Computed values

Within r²SCAN + T-matrix and Boltzmann transport, P replacing Ga (PGa) in rhombohedral ZnInGaO₄ [#160] (ordered host, 1×10²⁰ defects per cm³ in charge state +2, at 300 K, within the RTA, excluding free-carrier scattering) (remark: this method missed its lab check on dopants that give free carriers; the defect's scattering is probably a little low; the real, disordered material conducts heat much less well) is found to have a phonon mean free path at 50% cumulative thermal conductivity of 190 nm.
gaseous W(C6H6) (name: (benzene)tungsten) was studied in binary-encounter-Bethe (BEB) theory on G0W0 levels//ωB97X-D3(BJ) (remark: not checked against measurements; a ground state's spin is unsure), where its Maxwellian electron-impact ionization rate coefficient at T_e = 2 eV equals 3.2e-15 m³/s, its Maxwellian electron-impact ionization rate coefficient at T_e = 3 eV equals 1.4e-14 m³/s, its Maxwellian electron-impact ionization rate coefficient at T_e = 5 eV equals 5.6e-14 m³/s and its Maxwellian electron-impact ionization rate coefficient at T_e = 10 eV equals 2.1e-13 m³/s.
Mg at the Σ13 (510)[001] symmetric tilt grain boundary in bcc Mo (substituting for Mo, 3.95 solute atoms per nm²) was studied in PBEsol + Landauer transport (remark: the same calculation in r2SCAN missed its lab check on pure metals' clean boundaries; may not be converged), where its RA_doped − RA_clean equals 0.404 fΩ m², its AR equals 0.964 fΩ m², its mean reflection coefficient for electrons equals 55.1 % and its area-normalized Landauer conductance equals 0.5715 ×10¹⁵ S/m².
Within rev-vdW-DF2 on r²SCAN+rVV10 geometries, the reaction Si-O + CH3OH → Si-OCH3 + H-O of one molecule with one Si-O bond in Si₃₂C₁₆O₄₈H₃₂ supercell representing OSG (SiCOH) with one CH₂ bridge per three oxygen bridges (one site selected for low final-state energy, d(Si–O) = 1.64 Å, ∠Si–O–Si = 135°, attacked Si with 3 O and 1 C neighbors, leaving O with 2 Si) (remark: not checked against measurements; the glass is a bond-switching model) is found to have an energy of the pre-reaction complex relative to the gas-phase molecule and the bare glass of -0.39 eV.